Within PBEsol, strontium peroxide (SrO2) (#15) (biaxially strained by -1.5% in the (001) plane) is found to have a lowest optical phonon at the zone centre (negative if imaginary) of 106.8 cm⁻¹, a mean lattice thermal conductivity at 300 K of 4.167 W/(m K) and a mean lattice thermal conductivity at 300 K with a single isotope of each element of 4.173 W/(m K).
Within PET-OMAD-S+D3(BJ) (machine-learned potential), Sc2Se2Te (Immm) is found to have a lowest optical phonon at the zone centre (negative if imaginary) of 51.62 cm⁻¹, a mean lattice thermal conductivity at 300 K of 6.864 W/(m K) and a mean lattice thermal conductivity at 300 K with a single isotope of each element of 6.975 W/(m K).
Within PBEsol, Sn2SrBa3S8 (#5) is found to have a lowest optical phonon at the zone centre (negative if imaginary) of 49.38 cm⁻¹, a mean electronic relative permittivity of 5.404 and a long-wavelength refractive index (mean over directions) of 2.325.
GaCo3Mg2 (#166) (biaxially strained by -1% in the (0001) plane) was studied in PBEsol, where its lowest optical phonon at the zone centre (negative if imaginary) equals 148.2 cm⁻¹.
SnCd2Mg (#123) was studied in BEEF-vdW, where its lowest optical phonon at the zone centre (negative if imaginary) equals 56.08 cm⁻¹.
hexagonal-diamond Ge (P63/mmc) (+2.4% biaxial strain in the (11-20) plane) was studied in SevenNet-l3i5 (machine-learned potential), where its lowest optical phonon at the zone centre (negative if imaginary) equals 65.29 cm⁻¹.
Within PBEsol, Ag2B (#58) is found to have a lowest optical phonon at the zone centre (negative if imaginary) of -96.70 cm⁻¹.
Within PBEsol, Ga3AlAs3Bi (#160) (remark: metallic, and in good metals electrons carry most of the heat; the lattice part leaves out scattering by electrons, so may be too high) is found to have a lowest optical phonon at the zone centre (negative if imaginary) of 31.48 cm⁻¹, a mean lattice thermal conductivity at 300 K of 9.357 W/(m K), a lattice thermal conductivity across the c axis at 300 K of 12.09 W/(m K) and a mean lattice thermal conductivity at 300 K with a single isotope of each element of 9.447 W/(m K).
Pd3Na2O4 (#71) (+1% axial strain in the [001] direction) was studied in HSE06, where its lowest optical phonon at the zone centre (negative if imaginary) equals 73.21 cm⁻¹.
Within PBEsol, rock-salt CdS (Fm-3m) (+4.5% uniaxial strain along [001]) is found to have a lowest optical phonon at the zone centre (negative if imaginary) of -37.10 cm⁻¹.
Bi2GeO5 (#36) ((100) biaxial strain, ε_∥ = +1.5%, ε_⊥ = 0) was studied in PBEsol, where its lowest optical phonon at the zone centre (negative if imaginary) equals 57.60 cm⁻¹, its mean electronic relative permittivity equals 5.354 and its long-wavelength refractive index (mean over directions) equals 2.314.
Zr2Tl (I4/mmm) was studied in HISS, where its lowest optical phonon at the zone centre (negative if imaginary) equals 118.6 cm⁻¹.
Within PET-OMAD-S (machine-learned potential), SnPbSSe (#160) (at 2 GPa) is found to have a lowest optical phonon at the zone centre (negative if imaginary) of 44.29 cm⁻¹.
PtSr2H4 (#139) ((001) biaxial strain, ε_∥ = +2%, ε_⊥ = 0) was studied in vdW-DF3-opt1, where its lowest optical phonon at the zone centre (negative if imaginary) equals 80.74 cm⁻¹.
AlIn5Sb6 (#156) was studied in r2SCAN, where its lowest optical phonon at the zone centre (negative if imaginary) equals 23.63 cm⁻¹.
Within PBEsol, Zn2Cd2Mg2Te5S (#5) is found to have a lowest optical phonon at the zone centre (negative if imaginary) of 35.51 cm⁻¹.
Within optPBE-vdW, CdBeSeTe (#25) is found to have a lowest optical phonon at the zone centre (negative if imaginary) of 63.29 cm⁻¹.
AuCd-type IrMo (uniaxial ε_[001] = -3%, ε_⊥ = 0) was studied in r2SCAN, where its lowest optical phonon at the zone centre (negative if imaginary) equals 91.82 cm⁻¹.
Within r2SCAN, Mg3Te2S (Cc) (+1.5% biaxial strain in the (001) plane) is found to have a lowest optical phonon at the zone centre (negative if imaginary) of 49.27 cm⁻¹, a mean electronic relative permittivity of 4.695 and a long-wavelength refractive index (mean over directions) of 2.167.
Within PET-MAD-S 1.6+D3(BJ) (machine-learned potential), ScInN2 (R3m) is found to have a lowest optical phonon at the zone centre (negative if imaginary) of 105.5 cm⁻¹.
Pt5Au (P4/mmm) was studied in SevenNet-0 (machine-learned potential), where its lowest optical phonon at the zone centre (negative if imaginary) equals 40.44 cm⁻¹.
InAl3Sb4 (P-43m) was studied in PBEsol, where its lowest optical phonon at the zone centre (negative if imaginary) equals 46.23 cm⁻¹, its mean lattice thermal conductivity at 300 K equals 16.72 W/(m K) and its mean lattice thermal conductivity at 300 K with a single isotope of each element equals 16.86 W/(m K).
Within r2SCAN, BaIn2P2 (P63/mmc) is found to have a lowest optical phonon at the zone centre (negative if imaginary) of 34.16 cm⁻¹, a mean lattice thermal conductivity at 300 K of 7.191 W/(m K), a lattice thermal conductivity across the c axis at 300 K of 8.270 W/(m K), a lattice thermal conductivity along the c axis at 300 K of 5.034 W/(m K) and a mean lattice thermal conductivity at 300 K with a single isotope of each element of 7.236 W/(m K).
Cu2AgSbTe4 (#121) was studied in PBEsol, where its lowest optical phonon at the zone centre (negative if imaginary) equals 39.02 cm⁻¹, its mean lattice thermal conductivity at 300 K equals 3.091 W/(m K), its lattice thermal conductivity across the c axis at 300 K equals 3.294 W/(m K), its lattice thermal conductivity along the c axis at 300 K equals 2.683 W/(m K) and its mean lattice thermal conductivity at 300 K with a single isotope of each element equals 3.116 W/(m K).